Simulation summary

ScGeSbTe$_4$ [R3m], biaxially strained by +1% in the (0001) plane by r2SCAN+rVV10 → out-of-plane strain ε$_⊥$ for the (0001) orientation -1.022 %
Co$_4$TiAl$_3$ [Im$\bar{3}$m], cell parameters taken from Co$_4$Al$_3$Fe by r²SCAN → magnetization M 0.12 Bohr magnetons per atom
CuZnO$_2$ [P3m1] by LDA → density of electronic states g(E) within roughly 0.2 eV on either side of the Fermi level 0.692 states/eV per atom, average Fermi velocity 2.076 10⁵ m/s
BaSrTi2O6 [P4/mmm], +1.5% shear strain between [110] and [001] by r²SCAN (remark: doubtful) → m$_h$* (harmonic average over directions) 1.189 m_0
SrMgSeTe [R3m] by GGA-PBEsol → calculated band gap 1.81 eV
Pb3Ge5 [Cm] by GGA-PBE → lowest ω$_{opt}$(Γ) (< 0 if imaginary) 20.87 cm^-1
rutile-type IrO$_2$, 2 GPa by GGA-PBE → density of electronic states g(E) within roughly 0.2 eV on either side of the Fermi level 0.475 states/eV per atom
NiAl$_2$ [P$\bar{3}$m1] by r²SCAN → lowest ω$_{opt}$(Γ) (< 0 if imaginary) 175.8 cm^-1
EuHfS$_3$ [Pnma] by PBE+U → average volume per atom 23.1 A^3/atom
Hg$_2$AuBi [F$\bar{4}$3m], 3 GPa by GGA-PBE → density of electronic states g(E) within roughly 0.2 eV on either side of the Fermi level 0.506 states/eV per atom, average Fermi velocity 8.002 10⁵ m/s
TiSeS [P$\bar{3}$m1] by GFN1-xTB (tight binding) (remark: doubtful: it relaxed to a cell whose proportions differ from the given one's by over 8%) → calculated band gap 0.00 eV
Pt2BeSi [Fm-3m] by SevenNet-0 (machine-learned potential) → average volume per atom 13.0 A^3/atom
InLiO [P4/mmm] by LDA → average volume per atom 12.8 A^3/atom
Ge$_2$SbGaS$_5$ [P3m1] by rev-vdW-DF2 → average volume per atom 20.7 A^3/atom
BeO [F-43m] by PET-OMAD-S (machine-learned potential) → total energy per atom referenced to the wurtzite (B4) structure 6.81 meV atom⁻¹
Ta3NbO10 [Pm], +1.5% biaxial strain in the (100) plane by PET-OMAD-S (machine-learned potential) → average volume per atom 14.0 A^3/atom